Fe3Ge (Pm-3m): calculated and measured properties

Net moment. Calculations give 1.563 μB/atom with PBEsol, 1.831 μB/atom with N12-SX, 1.558 μB/atom with WC, 1.536 μB/atom with LDA (VWN), 1.575 μB/atom with PBE, 1.489 μB/atom with LDA, 1.959 μB/atom with r2SCAN+SOC, 1.558 μB/atom with LDA+SOC, 2.11 μB/atom with HSE06, 1.887 μB/atom with mBEEF, 1.948 μB/atom with r2SCAN, 1.565 μB/atom with AM05, 1.689 μB/atom with vdW-DF2 and 1.56 μB/atom with PBEsol+SOC. Measurements give 1.65 μB (saturation moment per atom, cubic L1_2 (ε1), 0 K).

Lattice constant a. Calculations give 3.584 Å with PBEsol, 3.666 Å with r2SCAN and 3.637 Å with PBE. In the lab it is 3.66 Å (cubic L1_2 (ε1)).